DFT (LDA) gives the (001) surface plane of ZrVGe [I4/mmm, tetragonal] (7.2 Å film) a density of states within about 0.2 eV of the Fermi level of 0.863 states/eV per atom.